compound	symmetry	case	method	result
orthorhombic TaMoCo5Pt	Amm2	hafnium on the tantalum site (HfTa), 1 out of 4	GGA-PBEsol	density of states within about 0.4 eV of the Fermi level 0.899 states/eV per atom; spin polarisation near the Fermi level -8.83 %; net spin moment of the cell 7.541 μB; largest spin moment on one atom 0.533 μB
rhombohedral MgV2O4	R3m	neutral vacant magnesium site (Va_Mg) (6-fold site), simulation box of 28 atoms	r²SCAN	density of states within about 0.4 eV of the Fermi level 0.378 states/eV per atom; spin polarisation near the Fermi level 99.99 %; net spin moment of the cell 14 μB; largest spin moment on one atom 1.772 μB
tetragonal Nb5Mo3	P4/mmm	-	GGA-PBEsol	density of states within about 0.4 eV of the Fermi level 0.859 states/eV per atom
hexagonal BaPt2In	P63/mmc	rubidium on the barium site (RbBa), 1 out of 8	WC	density of states within about 0.4 eV of the Fermi level 0.409 states/eV per atom
rhombohedral HfNbV2C4	R3m	manganese on the vanadium site (Mn_V) (site 1 of 4), 25% Mn substitution	GGA-PBEsol	density of states within about 0.4 eV of the Fermi level 0.390 states/eV per atom; spin polarisation near the Fermi level -5.79 %; largest spin moment on one atom 1.901 μB
hexagonal Y5Ir3	P63/mcm	-	MS-B86bl	density of states within about 0.4 eV of the Fermi level 0.685 states/eV per atom
ZrZnGa2	P4/mmm	-	r²SCAN	density of states within about 0.4 eV of the Fermi level 0.237 states/eV per atom; shear modulus (Hill average) 74.36 GPa; Young's modulus (Hill average) 183.2 GPa; elastic constant C11 211.9 GPa; elastic constant C12 60.32 GPa; elastic constant C13 63.53 GPa
cubic V3Al2C	P4132	nitrogen on the carbon site (N_C), 1 out of 4	OFR2	density of states within about 0.4 eV of the Fermi level 0.523 states/eV per atom